Crystal & Case & Functional & Remark & Hf 4f7/2 XPS binding energy referred to the vacuum level of the surface before adsorption and calibrated to a single measured peak [eV] \\
\hline
surface-hydroxylated m-HfO₂(-111) (2.3 OH_t and 2.3 OH_br per nm²) & Hf atom (in HfI3; bonded to 3 I, and to 3 O of the surface) of reacted HfI4 (split into HfI3 (on Hf and O) and I (on Hf)), surface concentration Γ = 0.76 nm⁻² & PBEsol ΔSCF on r²SCAN+rVV10 geometries & its lab check passed, but had no case like this; its calibration, in a metal, may not carry over; other products may be lower; less sure for a transition metal in a compound & 21.47 \\